{"formula": "Langmuir–Hinshelwood step cyclo[CH(O)CH₂CHCHCHCH](a) + O(a) → cyclo[CCHCH₂CH(O)CHCH](a) + OH(a) over Ru(10-15)", "xc": "harmonic transition-state theory on rev-vdW-DF2", "remark": "this method missed its lab check on barriers", "log10 of the forward rate constant in s⁻¹ (200 °C, per site at unit coverages)": 0.4, "log10 of the forward rate constant in s⁻¹ (300 °C, per site at unit coverages)": 2.6, "log10 of the forward rate constant in s⁻¹ (400 °C, per site at unit coverages)": 4.1, "log10 of the backward rate constant in s⁻¹ (300 °C, per site at unit coverages)": 6.0}